Simulation summary

## solid In2(dmae)2(Me)4, molecular crystal, space group Pna21
PBE0-D4//rev-vdW-DF2 results
remark: the same calculation in rev-vdW-DF2 missed its lab check on differences between like compounds; melting and decomposition are ignored; this method overstates metal-organics' vapor pressures, on average over tenfold
log10 of the vapor pressure in Pa at 25 °C: 0.0
log10 of the vapor pressure in Pa at 50 °C: 1.4
log10 of the vapor pressure in Pa at 100 °C: 3.6
log10 of the vapor pressure in Pa at 150 °C: 5.3
T$_{sub}$(P$_{vap}$ = 1 Torr): 339 K

## reaction Rh(MeCp)(chd)* → Rh(chd)* + (MeCp)* on Rh(111) precovered with 1.3 (MeCp) per nm², 1.57 nm² cell, chd: 1,3-cyclohexadiene
r2SCAN+rVV10//rev-vdW-DF2 results
remark: the same calculation in rev-vdW-DF2 missed its lab check on clean surfaces' barriers; any barrier to entering the layer is left out; the saddle is mainly another motion than the bond's breaking; the slab's lower magnetic state isn't used
apparent activation energy relative to the gas-phase reactant: -0.77 eV

## gas-phase dissociative electron attachment e⁻ + WO2(NEt2)2 → WO2(NEt2)⁻ + NEt2
B2GP-PLYP-D3(BJ)//ωB97X-D3(BJ) results
remark: not checked against measurements
0 K thermochemical threshold energy: 2.40 eV

## decomposition of CoH(PF$_{3}$)$_{4}$* to Co(PF$_{3}$)$_{4}$* + H* over Co/Si-terminated CoSi(100) in the presence of preadsorbed atomic phosphorus (5.1 atoms/nm²), 1.56 nm² cell
harmonic transition-state theory on rev-vdW-DF2 results
remark: this method missed its lab check on clean surfaces' barriers; the surface itself rearranges
log10 of the reverse rate coefficient in s⁻¹ per surface site at 300 °C, for unit coverages of the reacting species: 9.5